DFT results

With DFT (r2SCAN), we obtain for cubic Fe₂CoPt (Fm-3m, No. 225) a highest magnetic moment on any atom of 3.23 μB, a spontaneous magnetization of 1.99 T, a magnitude of the spin polarisation P at the Fermi energy of 75 % and an energy by which FM order is favored over the best competing order of 145.4 meV per magnetic atom.

Calculations on monoclinic Mg₈CdMo₁₅O₃₂ (Cm, No. 8) with r2SCAN+U yield a highest magnetic moment on any atom of 1.74 μB, a spontaneous magnetization of 0.03 T and an energy by which FM order is favored over the best competing order of -196 meV per magnetic atom.

Calculations on monoclinic K₁₆CoMo₇O₃₂ (Pm, No. 6) with r2SCAN+U (remark: the magnetic order is undecided) yield a highest magnetic moment on any atom of 0.58 μB, a spontaneous magnetization of 0.01 T and an energy by which FM order is favored over the best competing order of 0.0 meV per magnetic atom.

With DFT (r2SCAN), we obtain for orthorhombic MnScTiO₄ (Imma, No. 74) a highest magnetic moment on any atom of 3.99 μB, a spontaneous magnetization of 0.00 T and an energy by which FM order is favored over the best competing order of -33 meV per magnetic atom.

Calculations on monoclinic KTi₂S₄ (P2₁/m, No. 11) with DFT (r2SCAN) (remark: the magnetic order is undecided) yield a highest magnetic moment on any atom of 0.40 μB, a spontaneous magnetization of 0.07 T, a magnitude of the spin polarisation P at the Fermi energy of 90 % and an energy by which FM order is favored over the best competing order of 0.0 meV per magnetic atom.

Calculations on trigonal La₁₂CoNi₉Ir₂Al₁₂ (P31m, No. 157) with r2SCAN+rVV10 (remark: the magnetic order is undecided) yield a highest magnetic moment on any atom of 0.48 μB, a spontaneous magnetization of 0.00 T, a magnitude of the spin polarisation P at the Fermi energy of 0.00 % and an energy by which FM order is favored over the best competing order of -1 meV per magnetic atom.

With r2SCAN+U, we obtain for Rb₂Ni₂(SO₄)₃ langbeinite (remark: the magnetic order is undecided) a highest magnetic moment on any atom of 1.76 μB, a spontaneous magnetization of 0.00 T and an energy by which FM order is favored over the best competing order of -2 meV per magnetic atom.

With DFT (r2SCAN), we obtain for orthorhombic Fe₂TcTl (Cmcm, No. 63) (remark: the magnetic order is undecided) a highest magnetic moment on any atom of 2.99 μB, a spontaneous magnetization of 0.98 T, a magnitude of the spin polarisation P at the Fermi energy of 24 % and an energy by which FM order is favored over the best competing order of 0.0 meV per magnetic atom.

With r2SCAN+U, we obtain for corundum-type chromic oxide a highest magnetic moment on any atom of 2.40 μB, a spontaneous magnetization of 0.00 T and an energy by which FM order is favored over the best competing order of -46 meV per magnetic atom. In the lab, it shows an ordered moment of 2.76 μB (for Cr, extrapolated to 0 K).

Calculations on triclinic Cr₂GeSb₄O₁₃ (P-1, No. 2) with r2SCAN+U yield a highest magnetic moment on any atom of 2.42 μB, a spontaneous magnetization of 0.00 T and an energy by which FM order is favored over the best competing order of -5.5 meV per magnetic atom.

With DFT (r2SCAN), we obtain for monoclinic MoFeAs₂ (P2₁/m, No. 11) a highest magnetic moment on any atom of 2.66 μB, a spontaneous magnetization of 0.00 T, a magnitude of the spin polarisation P at the Fermi energy of 0.00 % and an energy by which FM order is favored over the best competing order of -57 meV per magnetic atom.

With DFT (r2SCAN), we obtain for BaMn6Fe2Ga2As2 (I4/mmm) a highest magnetic moment on any atom of 3.57 μB, a spontaneous magnetization of 0.00 T, a magnitude of the spin polarisation P at the Fermi energy of 0.00 % and an energy by which FM order is favored over the best competing order of -24 meV per magnetic atom.

With hybrid DFT (HSE06), we obtain for Eu2Hf2O7 (Fd-3m) (remark: the magnetic order is undecided) a highest magnetic moment on any atom of 5.90 μB, a spontaneous magnetization of 0.95 T and an energy by which FM order is favored over the best competing order of 0.0 meV per magnetic atom.

With r2SCAN+U, we obtain for tetragonal NaYCo₆F₁₆ (I422, No. 97) a highest magnetic moment on any atom of 2.71 μB, a spontaneous magnetization of 0.26 T and an energy by which FM order is favored over the best competing order of -10 meV per magnetic atom.

With DFT (r2SCAN), we obtain for Zr4Co2C (Fd-3m) a highest magnetic moment on any atom of 1.45 μB, a spontaneous magnetization of 0.00 T, a magnitude of the spin polarisation P at the Fermi energy of 0.00 % and an energy by which FM order is favored over the best competing order of -64 meV per magnetic atom.

Calculations on cubic YCu₆O₈ (Fm-3m, No. 225) with DFT (r2SCAN) yield a highest magnetic moment on any atom of 0.54 μB, a spontaneous magnetization of 0.06 T, a magnitude of the spin polarisation P at the Fermi energy of 1 % and an energy by which FM order is favored over the best competing order of -48 meV per magnetic atom.

Calculations on hexagonal Co₂SbTe (P-6m2, No. 187) with r2SCAN+rVV10 yield a highest magnetic moment on any atom of 1.49 μB, a spontaneous magnetization of 0.43 T, a magnitude of the spin polarisation P at the Fermi energy of 46 % and an energy by which FM order is favored over the best competing order of 32 meV per magnetic atom.

Calculations on BaFeO4 (Pnma) with DFT (r2SCAN) yield a highest magnetic moment on any atom of 1.27 μB, a spontaneous magnetization of 0.00 T and an energy by which FM order is favored over the best competing order of -7 meV per magnetic atom.

With r2SCAN+rVV10, we obtain for triclinic MoAs₂₃Te₁₂Se₂₄ (P1, No. 1) (remark: the magnetic order is undecided) a highest magnetic moment on any atom of 1.99 μB, a spontaneous magnetization of 0.02 T and an energy by which FM order is favored over the best competing order of 0.0 meV per magnetic atom.

Calculations on VFe2Co3Pd6 (P4/mmm) with DFT (r2SCAN) yield a highest magnetic moment on any atom of 3.05 μB, a spontaneous magnetization of 0.77 T and a magnitude of the spin polarisation P at the Fermi energy of 66 %.

With r2SCAN+U, we obtain for Na3MoO5 (P42/ncm) (remark: the magnetic order is undecided) a highest magnetic moment on any atom of 0.87 μB, a spontaneous magnetization of 0.09 T and an energy by which FM order is favored over the best competing order of 0.0 meV per magnetic atom.

With DFT (r2SCAN), we obtain for hexagonal ScZrMnAl₃ (P6₃mc, No. 186) a highest magnetic moment on any atom of 3.43 μB, a spontaneous magnetization of 0.00 T, a magnitude of the spin polarisation P at the Fermi energy of 0.00 % and an energy by which FM order is favored over the best competing order of -38 meV per magnetic atom.

With r2SCAN+U, we obtain for monoclinic LiNiSi₂O₆ (P2₁/c, No. 14) a highest magnetic moment on any atom of 1.11 μB, a spontaneous magnetization of 0.12 T and an energy by which FM order is favored over the best competing order of 4 meV per magnetic atom.

With r2SCAN+U, we obtain for tetragonal BaTi₄O₆ (P4/mmm, No. 123) a highest magnetic moment on any atom of 0.67 μB, a spontaneous magnetization of 0.00 T and an energy by which FM order is favored over the best competing order of -31 meV per magnetic atom.

With DFT (r2SCAN), we obtain for hexagonal BaSr₃Mn₂Ti₂O₁₂ (P6₃/mmc, No. 194) a highest magnetic moment on any atom of 2.42 μB, a spontaneous magnetization of 0.00 T and an energy by which FM order is favored over the best competing order of -27 meV per magnetic atom.

Calculations on tetragonal CaCoPt₅Sb (P4/mmm, No. 123) with DFT (r2SCAN) yield a highest magnetic moment on any atom of 1.98 μB, a spontaneous magnetization of 0.00 T, a magnitude of the spin polarisation P at the Fermi energy of 0.00 % and an energy by which FM order is favored over the best competing order of -13 meV per magnetic atom.

Calculations on triclinic Ca₃BeV₁₂O₃₂ (P1, No. 1) with r2SCAN+U (remark: the magnetic order is undecided) yield a highest magnetic moment on any atom of 0.78 μB, a spontaneous magnetization of 0.07 T and an energy by which FM order is favored over the best competing order of 0.0 meV per magnetic atom.

Calculations on CoPt3Sn4 (Cmce) with DFT (r2SCAN) yield a highest magnetic moment on any atom of 0.85 μB, a spontaneous magnetization of 0.00 T, a magnitude of the spin polarisation P at the Fermi energy of 0.00 % and an energy by which FM order is favored over the best competing order of -8 meV per magnetic atom.

With r2SCAN+rVV10, we obtain for 2H-chromium disulfide a highest magnetic moment on any atom of 1.53 μB, a spontaneous magnetization of 0.00 T and an energy by which FM order is favored over the best competing order of -94 meV per magnetic atom.

Calculations on monoclinic GdSiBO₅ (P2₁/c, No. 14) with DFT (r2SCAN) (remark: the magnetic order is undecided) yield a highest magnetic moment on any atom of 6.87 μB, a spontaneous magnetization of 0.00 T and an energy by which FM order is favored over the best competing order of -1 meV per magnetic atom.

Calculations on tetragonal Ca₃LaFe₈As₈ (P4/mmm, No. 123) with DFT (r2SCAN) yield a highest magnetic moment on any atom of 2.78 μB, a spontaneous magnetization of 0.00 T, a magnitude of the spin polarisation P at the Fermi energy of 0.00 % and an energy by which FM order is favored over the best competing order of -111 meV per magnetic atom.

Calculations on monoclinic CoHf₂Te₂ (C2/m, No. 12) with r2SCAN+rVV10 yield a highest magnetic moment on any atom of 1.19 μB, a spontaneous magnetization of 0.00 T, a magnitude of the spin polarisation P at the Fermi energy of 0.00 % and an energy by which FM order is favored over the best competing order of -17 meV per magnetic atom.